{"formula": "defect chalcopyrite HgAl2Te4", "xc": "HSEsol", "calculated band gap [eV]": 1.93}
{"formula": "Cr3Re2C3", "sg": "P-6m2", "xc": "r2SCAN", "ρ [g/cm3]": 11.61, "decomposition energy ΔE_d (compound minus competing phases) [meV atom⁻¹]": 177, "cohesive energy (E_coh) [eV/atom]": 5.91, "N(E_F) [per eV per atom]": 0.53}